Simulation summary

crystal; space group; case; method; result
HfZr2TiN4; P-6m2; (11-20) face, 7.7 Å slab; HISS; DOS within ~0.2 eV of EF 0.299 states/eV per atom
W6Ag; C2/m; -; r2SCAN-L; DOS within ~0.2 eV of EF 0.523 states/eV per atom
Ru2IrCo4; R3m; (11-20) face, 6.5 Å slab; DFT-r2SCAN; "DOS within ~0.2 eV of EF 1.062 states/eV per atom; spin polarization near the Fermi level -27.38 %; largest atomic spin magnetic moment 2.137 μB"
EuPd3; -; (111)-oriented film, approximately 7 Å thick; DFT-PBEsol; "DOS within ~0.2 eV of EF 2.745 states/eV per atom; spin polarization near the Fermi level 79.94 %; largest atomic spin magnetic moment 6.617 μB"
Ta2Pt; I4/mmm; (001) surface, 12.7 Å film; DFT-PBEsol; DOS within ~0.2 eV of EF 1.052 states/eV per atom
Sc2PTe2; R-3m; free-standing 2D crystal, 1L; r2SCAN+SOC; DOS within ~0.2 eV of EF 0.460 states/eV per atom
Co2PdNi; I-4m2; (100) face, 3.6 Å slab; DFT-PBEsol; "DOS within ~0.2 eV of EF 1.362 states/eV per atom; largest atomic spin magnetic moment 1.938 μB"
Nb2Ru; I4/mmm; (001) face, 19.1 Å slab; DFT-HSE06; DOS within ~0.2 eV of EF 0.929 states/eV per atom